First-principles data

r²SCAN+SOC predicts that Al4W5 (I4/mmm) has a calculated band gap of 0.00 eV.
HSE06 gives Ba2Ag4InSn3 (P-4m2) a calculated band gap of 0.00 eV.